Simulation summary

| Compound | Space group | Case | Method | Result |
|---|---|---|---|---|
| H4SY2 | R-3m, No. 166 | - | DFT (LDA) | E_f -1.3 eV/atom |
| Mg2Pb3S5 | R-3m, No. 166 | +2% uniaxial strain along [1-100], other dimensions held | r2SCAN+rVV10 | calculated minimum direct energy gap 1.203 eV |
| C4SiTi2W | P3m1, No. 156 | - | TM | E_f 0.1 eV/atom |
| H6InY | R-3m, No. 166 | - | PET-MAD-S 1.6 (machine-learned potential) | K0 56 GPa |
| Ba3Cl2IP3Sr3 | Cm, No. 8 | -2.4% biaxial strain in the (001) plane | PET-OMat-S (machine-learned potential) | strain energy 7.621 meV per atom; avg. in-plane stress (+ = tension) -1.468 GPa |
| Au2Ba2Zn | Immm, No. 71 | on the lattice of Ba2Rh2Zn | DFT (r2SCAN) | ρ(300 K) 42 uOhm cm |
| AgAu2Sn | P4/mmm, No. 123 | - | vdW-DF3-opt2 | density of states N(E) averaged over approximately EF ± 0.2 eV 0.274 states/eV per atom; average Fermi velocity 10.13 10⁵ m/s |
| Ni3Ta4 | P6/mmm, No. 191 | - | OFR2 | density of states N(E) averaged over approximately EF ± 0.4 eV 0.904 states/eV per atom |